Calculated properties

GaAlP2 in P-4m2 / PBE / bulk modulus B: 80 GPa
Al1 As1 Ga1 Sb1 in No. 6 / r2SCAN / bulk modulus B: 62 GPa
Se1 Te4 Zn5 in No. 82 / PBEsol / bulk modulus B: 52 GPa
Al2 Ga3 N6 Sc1 in No. 157 / MACE-MPA-0+D3(BJ) (machine-learned potential) / bulk modulus B: 169 GPa